Simulation summary

| Crystal | Case | Functional | Remark | ¹⁷O quadrupole coupling constant (C_Q) [MHz] | Asymmetry parameter η of the electric field gradient tensor |
|---|---|---|---|---|---|
| low-density a-InGaZnO4 (ρ = 4.75 g/cm³) | O atom (bonded to 1 In, 1 Ga and 2 Zn; 3.41 Å from the defect) at an O vacancy (charge 0; the missing O was bonded to 1 Ga and 2 Zn; nearest metals Ga at 1.5 Å, Zn at 1.7 Å, Zn at 2.8 Å, In at 3.1 Å and Ga at 3.6 Å) | r2SCAN | such values missed their lab check; a learned potential made the glass | 2.80 | 0.47 |